At the LDA (VWN) level, a two-dimensional crystal of 2H-WTe2 (4L) shows a mean electron effective mass of 0.44 electron masses.